Crystal; Space group; Case; Functional; Remark; Result
BaAgSn; P4/nmm; -; r²SCAN; -; N(E) within ~0.2 eV of E_F 0.607 states/eV per atom
Ba₂Cu₂BiS₅(010) slab; C2/m, No. 12; film 6.0 angstroms in thickness; EV93; -; N(E) within ~0.2 eV of E_F 0.536 states/eV per atom
ordered Ba₁.₅Sr₁.₅Mg; Immm, No. 71; -; r²SCAN+SOC; -; N(E) within ~0.2 eV of E_F 1.090 states/eV per atom
L12 MnPt3; Pm-3m; (311) surface, 3.5 Å film; DFT-LDA; -; "N(E) within ~0.2 eV of E_F 1.113 states/eV per atom; spin polarization near the Fermi level 18.46 %; largest single-site spin moment (m_max) 4.093 μ_B"
RuCo3Cu; R3m; (11-20) surface, 7.6 Å film; GGA-PBEsol; -; "N(E) within ~0.2 eV of E_F 1.125 states/eV per atom; spin polarization near the Fermi level -32.70 %; largest single-site spin moment (m_max) 1.861 μ_B"
Hf2CSe; P63/mmc; (11-20) surface, 8.5 Å film; r²SCAN; -; N(E) within ~0.2 eV of E_F 0.520 states/eV per atom
HfZrSbAs; P-3m1; (11-20) surface, 9.7 Å film; GGA-PBEsol; -; N(E) within ~0.2 eV of E_F 0.529 states/eV per atom
YFeAl₄(001) slab; Pmma, No. 51; film 13.3 angstroms in thickness; GGA-PBEsol; -; N(E) within ~0.2 eV of E_F 0.596 states/eV per atom
ScHfCuGa(110) slab; F4̄3m, No. 216; film 9.2 angstroms in thickness; r²SCAN; doubtful; "N(E) within ~0.2 eV of E_F 0.607 states/eV per atom; largest single-site spin moment (m_max) 0.384 μ_B"
ZnAl₃(110) slab; P4/mmm, No. 123; film 6.0 angstroms in thickness; r²SCAN; -; N(E) within ~0.2 eV of E_F 0.475 states/eV per atom
Fe₂AgS₃; -; (001)-oriented film, ≈11-Å-thick layer; DFT-LDA; doubtful; "N(E) within ~0.2 eV of E_F 0.727 states/eV per atom; spin polarization near the Fermi level -21.64 %; largest single-site spin moment (m_max) 2.148 μ_B"
HfTaAu; P4/nmm; (100) surface, 6.9 Å film; optB88-vdW; -; N(E) within ~0.2 eV of E_F 1.108 states/eV per atom
Mg4PtPdGe2; P-6m2; (11-20) surface, 8.8 Å film; GGA-PBEsol; -; N(E) within ~0.2 eV of E_F 0.229 states/eV per atom
AuAsTe(001) slab; C2/m, No. 12; film 11.8 angstroms in thickness; optB86b-vdW; doubtful; N(E) within ~0.2 eV of E_F 0.361 states/eV per atom
Mn₃Ge₂(101̄1) slab; R3̄m, No. 166; film 8.4 angstroms in thickness; r²SCAN; -; "N(E) within ~0.2 eV of E_F 0.639 states/eV per atom; spin polarization near the Fermi level -12.44 %; largest single-site spin moment (m_max) 4.079 μ_B"
BaInP(100) slab; Pnma, No. 62; film 7.6 angstroms in thickness; r²SCAN+SOC; doubtful; N(E) within ~0.2 eV of E_F 0.310 states/eV per atom
Zr₂Ni₂In(110) slab; Cmmm, No. 65; film 3.8 angstroms in thickness; DFT-LDA; doubtful; N(E) within ~0.2 eV of E_F 1.446 states/eV per atom
La₄In₃(101̄0) slab; R3̄, No. 148; film 8.4 angstroms in thickness; r²SCAN+SOC; -; N(E) within ~0.2 eV of E_F 0.875 states/eV per atom
BaPtGa2; R-3m; (11-20) surface, 4.3 Å film; HSE; -; N(E) within ~0.2 eV of E_F 0.472 states/eV per atom
VRu₂Zn; Fm3̄m, No. 225; -; GGA-PBEsol; -; "N(E) within ~0.2 eV of E_F 0.911 states/eV per atom; ⟨v_F⟩ 3.226 10⁵ m/s"
TaNiAl2; P4/mmm; (110) surface, 4.0 Å film; GGA-PBEsol; -; N(E) within ~0.2 eV of E_F 0.531 states/eV per atom
Ca₃LaGe₂(110) slab; Pmc2₁, No. 26; film 8.5 angstroms in thickness; r²SCAN; -; N(E) within ~0.2 eV of E_F 0.408 states/eV per atom
Nb2RhAu2; Immm; (110) surface, 9.3 Å film; GGA-PBEsol; -; N(E) within ~0.2 eV of E_F 0.878 states/eV per atom
Hf₅Mn₄Ga(110) slab; P4/mmm, No. 123; film 8.9 angstroms in thickness; BLYP; -; "N(E) within ~0.2 eV of E_F 1.148 states/eV per atom; spin polarization near the Fermi level -34.36 %; largest single-site spin moment (m_max) 2.654 μ_B"